Calculated properties

* (3-aminopropyl)triethoxysilane adsorbed on bare TiN(100), adsorbed as the whole molecule, 0.56 per square nanometre: r2SCAN+rVV10 shortest O-Ti bond length between adsorbate and surface 2.40 angstrom, shortest N-Ti bond length between adsorbate and surface 2.29 angstrom, largest C-O bond length change, adsorbed minus free molecule 0.042 angstrom, largest Si-O bond length change, adsorbed minus free molecule 0.034 angstrom, largest C-C bond length change upon adsorption 0.016 angstrom